Calculated properties

DFT-r2SCAN predicts that KMgP (space group P4/nmm) has a bulk modulus B0 of 33 GPa.
DFT-r2SCAN predicts that double perovskite Ba2YIrO6 has a bulk modulus B0 of 153 GPa.
r²SCAN+rVV10 gives Hg8Cd3AuTe8S4 (space group Cm) a bulk modulus B0 of 47 GPa.
DFT-r2SCAN gives Sm3BiO6 (space group Ia-3) a bulk modulus B0 of 137 GPa.
DFT-r2SCAN gives Sr2Ru2O7 (space group Fd-3m) a bulk modulus B0 of 162 GPa.
DFT-r2SCAN gives Fe8Co2Ga (space group C2/m) a bulk modulus B0 of 179 GPa.
DFT-PBEsol predicts that antiperovskite La3AlN has a bulk modulus B0 of 72 GPa.
r²SCAN+rVV10 gives Ti2SiC MAX phase a bulk modulus B0 of 178 GPa.
r²SCAN+rVV10 gives Ga2SiTe (space group I-42d) a bulk modulus B0 of 59 GPa.
DFT-r2SCAN gives BaPd3Hg2 (space group P6/mmm) a bulk modulus B0 of 88 GPa.
DFT-r2SCAN predicts that Ag16Ta15ReO48 (space group R-3) has a bulk modulus B0 of 193 GPa.
DFT-r2SCAN gives Mg7Ga (space group P-6m2) a bulk modulus B0 of 42 GPa.
DFT-r2SCAN gives Sr2AlGe3 (space group Pnma) a bulk modulus B0 of 48 GPa.
DFT-r2SCAN gives MoFe2 Laves phase a bulk modulus B0 of 201 GPa.
r²SCAN+rVV10 gives BiSc2O2 (space group I4/mmm) a bulk modulus B0 of 89 GPa.
r²SCAN+U+rVV10 predicts that CuMgP2O7 (space group P-1) has a bulk modulus B0 of 72 GPa.
DFT-r2SCAN gives Zn3Ga2Se6 (space group C2) a bulk modulus B0 of 49 GPa.
DFT-r2SCAN predicts that Hf5GaSn3 (space group P6_3/mcm) has a bulk modulus B0 of 124 GPa.
r²SCAN+rVV10 gives Li3ScBr6 (space group C2) a bulk modulus B0 of 21 GPa.
r²SCAN+rVV10 predicts that Rb2MgSnTe4 (space group I-42m) has a bulk modulus B0 of 20 GPa.
DFT-r2SCAN predicts that BaCu2Ge (space group Pmmn) has a bulk modulus B0 of 58 GPa.
DFT-r2SCAN gives Tb5Pd2Sb (space group I4/mcm) a bulk modulus B0 of 70 GPa.
DFT-r2SCAN gives Rh3Zn5 (space group Cmmm) a bulk modulus B0 of 168 GPa.
DFT-r2SCAN predicts that NaTa3O8 (space group C2/c) has a bulk modulus B0 of 128 GPa.